Al1 Ga1 S2 Se1 (Cm) by r²SCAN -> calculated band gap 1.52 eV
HfAgIn (P63/mmc), on the lattice of HfPdIn by HISS -> calculated band gap 0.00 eV
Ag2 Cu2 Te4 Ti1 (I$\bar{4}$2m), +1.5% biaxial strain in (001), no Poisson relaxation by WC -> calculated band gap 1.00 eV
Al2 Nb1 (Pmmn) by GGA-PBEsol -> calculated band gap 0.00 eV
Al3 Cu1 Ni2 (P$\bar{3}$m1) by HSE -> calculated band gap 0.00 eV
Cu2 Mg1 Pd3 (P$\bar{3}$m1), lattice parameters set to Pd$_{3}$AgCu$_{2}$ values by HSEsol+SOC -> calculated band gap 0.00 eV
Ge2 Hg1 Mg1 P4 (I$\bar{4}$) by HSE -> calculated band gap 1.78 eV
HgI2 (Cmc21), at 1 GPa by DD-PBE0 -> calculated band gap 3.08 eV; vs experiment: HgI2 (β, Cmc21) at ambient pressure: band gap = 2.39 eV
Ca2 I1 N1 (P6$_{3}$/mmc), pressurized to 1 GPa by HSE -> calculated band gap 3.41 eV
PrAuPb (P63mc) by WC -> calculated band gap 0.00 eV
Cu3 O6 Sc1 Y2 (C2/m) by HSE -> calculated band gap 3.78 eV
Co1 Nb2 (I4/mcm), +3% biaxial strain in (110), no Poisson relaxation by HSE -> calculated band gap 0.00 eV
rhombohedral LaAlO3 (R-3c), +2.4% biaxial strain in the (10-10) plane, other dimensions held by HSE -> calculated band gap 5.23 eV; vs experiment: unstrained LaAlO3 (perovskite, R-3c): band gap = 5.6 eV
Mo2 Si4 Ta1 V1 (Pmm2) by HSEsol+SOC -> calculated band gap 0.00 eV
Au1 Pd3 (I4/mmm), pressurized to 4 GPa by HSE -> calculated band gap 0.00 eV
CuAlSe$_{2}$ (copper aluminium diselenide) (P4$_{2}$/m) by r2SCAN+rVV10 -> calculated band gap 2.52 eV; vs experiment: CuAlSe2 (chalcopyrite, I-42d): band gap = 2.7 eV (298 K)
anti-Ruddlesden–Popper Ca$_{4}$Bi$_{2}$O, shear strain of +3% between the [100] and [001] directions by DSH -> calculated band gap 1.63 eV
S1 Se2 Te1 Zn4 (I$\bar{4}$2m), ε_[001] = -2%, uniaxial by HSE -> calculated band gap 2.30 eV
Se2 Sr1 (C2/c) by WC+SOC -> calculated band gap 0.54 eV
Mn2CoSn (F-43m) by HSE -> calculated band gap 0.00 eV
Co4HfTaSi4 (Cmmm) by HSE -> calculated band gap 0.00 eV
Cd1 Mg1 (P4/mmm), lattice parameters set to PdCd values by AM05 -> calculated band gap 0.00 eV
Al2 Ga1 In2 P3 Sb2 (Cm) by HSE -> calculated band gap 1.00 eV
Br4 Li1 Na1 Sr1 (Cm), pressurized to 1 GPa by DD-RSH-CAM -> calculated band gap 7.31 eV
Sr2Ca2P2S (I4/mmm) by GGA-PBEsol -> calculated band gap 0.83 eV
LaPd2Sn2 (C2/m) by r²SCAN -> calculated band gap 0.00 eV
Al4 Sc3 Si4 Y1 (Cm) by r2SCAN+rVV10 -> calculated band gap 0.00 eV
Hg4 Se2 Te3 Zn1 (Imm2) by rev-vdW-DF2 -> calculated band gap 0.00 eV
HfTiNi4 (F-43m) by HSE12s -> calculated band gap 0.00 eV
Ba2 Zn3 (C2/m) by r²SCAN -> calculated band gap 0.00 eV
GaAl2P2As (P3m1) by GGA-PBEsol -> calculated band gap 1.27 eV
Cs1 K2 O4 Rb1 (C2) by DFT-LDA -> calculated band gap 2.01 eV